Simulation summary

Crystal & Space group & Case & Functional & Result \\
\hline
MgCoGeO4 & Imma & -0.5% biaxial strain in the (010) plane & PBEsol & lattice constant a 5.841 Å; lattice constant b 5.907 Å; lattice constant c 8.293 Å; density 5.104 g/cm³; mean distance to the nearest neighbour 1.925 Å; shortest distance from O to its first shell of neighbours 1.862 Å \\
GeSiO$_4$ & C2 & - & PBEsol & lattice constant a 5.116 Å; lattice constant b 8.684 Å; lattice constant c 8.467 Å; β of the conventional cell 93.35 ° \\
Li$_2$AgF$_3$ & C2/m & - & PBE & lattice constant a 5.431 Å; lattice constant b 9.439 Å; lattice constant c 5.493 Å; density 4.435 g/cm³; mean distance to the nearest neighbour 2.068 Å; β of the conventional cell 108.1 ° \\
InAl3N4 & P3m1 & - & PBEsol & lattice constant a 3.207 Å; lattice constant c 10.46 Å; density 4.487 g/cm³; mean distance to the nearest neighbour 1.914 Å; shortest distance from N to its first shell of neighbours 1.873 Å; longest distance from N to its first shell of neighbours 2.067 Å \\